{"formula": "Si2H6 adsorbed on the clean Pt(111) surface", "case": "coverage 0.94 per nm², reacted: split into 2 × SiH (on Pt) and 4 × H (on Pt), 4 Si-H and 1 Si-Si bonds opened", "xc": "r2SCAN+rVV10", "nonlocal dispersion term of the adsorption energy [eV]": -0.54}
{"formula": "bare α-Al2O3(0001)", "case": "etch step CCl4(g) → CCl3 (near the surface, with no covalent bond to it) + Cl (on 1 Al), where the CCl3 is held as a cation (CCl4 breaking its C-Cl bond), 1.37 nm² cell", "xc": "r2SCAN+rVV10", "remark": "not checked against measurements", "adsorption energy before reaction (negative if bound) [eV]": -0.74}
{"formula": "diamond cubic Si", "sg": "Fd-3m", "case": "Bi on Si's site next to interstitial F, charge 0, atom: Si with 1 F at 1.73 Å, 3 Si at 2.36 Å and 1 Bi at 2.75 Å, 1.7 Å from the defect", "xc": "PBEsol ΔSCF on r2SCAN geometries", "remark": "such values missed their lab check; one k-point can split like atoms by about 0.3 eV; the frozen core may make Si's shifts 10 to 20% too large", "core-level Si 2p binding-energy shift (relative to the perfect crystal) [eV]": 0.55}
{"formula": "gas-phase dissociation SnF4(py)⁻ → SnF4⁻ + pyridine", "case": "py: pyridine", "xc": "ωB97M-V//ωB97X-D3(BJ)", "remark": "not checked against measurements", "dissociation energy at 0 K [eV]": 0.26}
{"formula": "adsorbed-state dissociation Al(CH3CH(CH2)CH3)(CH2CHCH2)* → Al(CH2CHCH2)* + CH3CH(CH2)CH3* on NiAl(110) terminated by both Al and Ni", "xc": "optB88-vdW//rev-vdW-DF2", "remark": "this method puts whole depositions too far uphill", "reaction energy (each species adsorbed separately) [eV]": 0.63}
{"formula": "gaseous MoCl3Br2", "case": "name: dibromotrichloromolybdenum", "xc": "CCSD(T)//ωB97X-D3(BJ)", "remark": "not checked against measurements; a large triples correction", "vertical ionization energy [eV]": 8.97}
{"formula": "V_O near the SiO2/Si(001) interface, model 2", "case": "d = 2.5 Å from interface 1 into a-SiO2, local coordination 2 × Si", "xc": "HISS", "remark": "one site in one model; one charge is only metastable; the same calculation in HSE06 missed its lab check", "transition level above valence band of Si (+2/+1) [eV]": -0.29, "transition level above valence band of Si (+2/0) [eV]": -1.08, "transition level above valence band of Si (+1/0) [eV]": -1.87}
{"formula": "pseudomorphic Ni on clean Ti-terminated TiN(111)", "case": "3 atomic layers", "xc": "r2SCAN+rVV10", "remark": "the slab's magnetism may be an artefact", "work function [eV]": 4.30, "shortest distance from the first layer to substrate Ti [Å]": 2.53, "Bader charge per atom of the first layer [e]": -0.63, "magnitude of the top layer's Hirshfeld spin moment per atom [μB]": 1.01, "top layer's d-band centre relative to the Fermi level [eV]": -1.78}
{"formula": "CH3CHCHCCH* on Mo(321)", "xc": "rev-vdW-DF2", "remark": "this method missed its lab check on binding energies", "harmonic free energy of adsorption at 10 Pa (200 °C) [eV]": -3.16, "harmonic free energy of adsorption at 10 Pa (300 °C) [eV]": -2.84, "harmonic free energy of adsorption at 10 Pa (400 °C) [eV]": -2.53}
{"formula": "wurtzite AlN with Mg on 8.33% of the cation sites and Si on 8.33% of the cation sites", "case": "(0001) film at +3% biaxial strain, one quasi-random Al40Mg4Si4N48 cell, single domain", "xc": "r²SCAN", "remark": "the same calculation in r2SCAN+rVV10 missed its lab check", "piezoelectric constant d33,f of a clamped film (along its normal) [pm/V]": 7.54}
{"formula": "gaseous CuCl(thf)⁺", "case": "doublet, cation of: chloro(tetrahydrofuran)copper", "xc": "ωB97X-D3(BJ)", "Cu-Cl distance [Å]": 2.028, "Cu-O distance [Å]": 1.856, "Cl-Cu-O angle [degrees]": 178}
{"formula": "clean Si(001)-(2×1)", "case": "reaction SiH4(g) → SiH3* + H* (dissociative adsorption) at neighbouring atoms of two dimers in one row (bare Ge and bare Ge), 2.36 nm² surface cell", "xc": "HSE06-D3(BJ)//r2SCAN+rVV10", "remark": "not checked against measurements", "adsorption energy before reaction (negative if bound) [eV]": -0.49}
{"formula": "amorphous silicon oxycarbide with 9% C and no H (modelled as Si42C10O64)", "case": "one CO2 molecule, at one cell's lowest site, centred 2.9 Å from the nearest atom of the undisturbed glass, closest contact C to O 2.90 Å, at rest", "xc": "r2SCAN+rVV10", "remark": "the glass is a bond-switching model; for the intact gas, which may also react with the glass", "harmonic wavenumber of the guest with the glass held still (7th highest mode) [cm-1]": 60, "harmonic wavenumber of the guest with the glass held still (8th highest mode) [cm-1]": 60}
{"formula": "an O vacancy near the interface of amorphous HfO2 on monolayer MoS2", "case": "1.1 Å into the amorphous HfO2 from interface 1, total charge +2, reaction: H in the O vacancy + H on a nearby anion → the vacancy + H2", "xc": "r2SCAN+rVV10", "remark": "one path at one site in one model; may include a change elsewhere in the stack; the reactants have a lower arrangement; not checked against measurements", "forward barrier [eV]": 1.08, "reaction energy (final less initial state) [eV]": -0.04}
{"formula": "gas-phase reaction OCHCHCO → CHCHO + CO", "xc": "a collision-limit estimate on ωB97M-V//PBE0-D3(BJ) with Lindemann falloff", "remark": "not checked against measurements; a species has a lower, rearranged form; the products need a change of spin", "log10 of an upper bound on the rate constant in s⁻¹ (300 °C, in 100 Pa of N2)": -12.4}
{"formula": "gas-phase reaction SiCl2I2 → SiCl2 + I2", "xc": "RPBE//PBE0-D3(BJ)", "remark": "the same calculation in ωB97M-V missed its lab check on main-group barriers", "activation enthalpy at 298 K (one step) [kJ/mol]": 253.2}
{"formula": "the first intermediate in the aqueous cleavage of the Si-O bond of SiF3-OGe(OH)3 (a cluster model of SiGe's oxide) by F⁻", "case": "3 further explicit waters, etchant at 1 mol/L, associative path; at this point: adduct", "xc": "B3LYP-D4/C-PCM", "Si-O distance (bond to the leaving group) [Å]": 1.649}
{"formula": "amorphous Ta2O5 with 4.7 OH per nm²", "case": "Cl atom (in Cl2HHfO; bonded to Hf; accepting an H bond from O; one of 2 alike) of the adsorbed product of the step O-HfCl3* + H2O → O-HfCl2(OH)* + HCl (earlier: HfCl4 binds at O-H and loses Cl as HCl), coverage 0.79 per nm²", "xc": "r2SCAN on r2SCAN+rVV10 geometries", "remark": "one small patch, and a learned potential made the glass; the surface is metastable, as it has a lower form; the product may have lower forms", "Bader charge of Cl (ground state) [e]": -0.70, "Bader charge of Cl (with the core hole, counting its charge) [e]": 0.05, "adsorbate's gain of Bader electrons with the core hole (which overstates the charge transfer)": 0.17}
{"formula": "Al3 Ge2 Ni1 Y3", "sg": "P-62m", "case": "structure optimized with r2SCAN", "xc": "r2SCAN + Boltzmann transport with a constant mean free path", "remark": "this method missed its lab check; the bands' parts of the mean Hall coefficient nearly cancel, so unequal scattering could change even its sign", "apparent carrier density from the size of the mean Hall coefficient at 295 K [×10²² cm⁻³]": 8.98, "Hall mobility at 295 K per nm of mean free path [cm²/(V s)]": 0.318}
{"formula": "gas-phase dissociation MoCl(OMe)⁺ → MoCl⁺ + OCH3", "xc": "ωB97M-V//ωB97X-D3(BJ)", "remark": "not checked against measurements", "dissociation energy at 0 K [eV]": 4.05}
{"formula": "N occupying the oxygen site in amorphous 5:1:6 In-Ga-Zn oxide", "case": "O site originally coordinated by four Zn atoms at 1.91, 1.93, 1.94 and 1.98 Å", "xc": "DD-PBE0", "remark": "a learned potential made the glass; not checked against measurements, and a related check on crystals missed; one site in one model", "reaction energy of filling the O vacancy (negative if favourable) (from ½N2, charge 0 when empty and -1 when filled, Fermi level at the conduction band minimum) [eV]": 0.50, "reaction energy of filling the O vacancy (negative if favourable) (from ½N2, charge +2 when empty and -1 when filled, Fermi level at the conduction band minimum) [eV]": -0.35}
{"formula": "amorphous InGaZnO4 of low density (5.53 g/cm³)", "case": "O atom (neighbours Ga at 1.87 Å (which has 4 O), In at 2.15 Å (5 O), In at 2.19 Å (5 O); 2.86 Å from the defect) at an O vacancy (charge 0; the missing O was bonded to 3 In; nearest metals In at 1.8 Å, In at 2.3 Å, In at 2.3 Å, Ga at 3.6 Å and Zn at 3.6 Å), 1 eV broadening, energy scale calibrated to ZnO's measured peak", "xc": "r2SCAN with a full core hole", "remark": "such values missed their lab check; a learned potential made the glass", "onset of the O K-edge absorption (where the cross-section reaches 0.25 Mb) [eV]": 531.05, "centroid of the O K-edge absorption (over 528 to 548 eV) [eV]": 538.28, "peak energy of the O K-edge absorption (1st of 3 peaks) [eV]": 532.7, "peak energy of the O K-edge absorption (2nd of 3 peaks) [eV]": 535.2, "peak energy of the O K-edge absorption (3rd of 3 peaks) [eV]": 538.9}
{"formula": "gaseous TeCl(NMe2)", "case": "name: chloro(dimethylamido)tellurium", "xc": "binary-encounter-Bethe (BEB) theory on Hartree-Fock orbitals with an ωB97M-V threshold", "remark": "not checked against measurements", "total electron-impact ionization cross section at 70 eV [Å²]": 15.5, "total electron-impact ionization cross section at 100 eV [Å²]": 14.8, "total electron-impact ionization cross section at 200 eV [Å²]": 11.4, "total electron-impact ionization cross section at 500 eV [Å²]": 6.53, "total electron-impact ionization cross section at 1000 eV [Å²]": 3.92}
{"formula": "wurtzite AlN co-doped with Ga (16.7% of cation sites) and Y (16.7% of cation sites)", "case": "fully relaxed Al32Ga8Y8N48 supercell, one special quasi-random structure", "xc": "LDA", "remark": "the same calculation in r2SCAN+rVV10 missed its lab check", "optical permittivity perpendicular to c": 5.29, "optical permittivity along c": 5.40}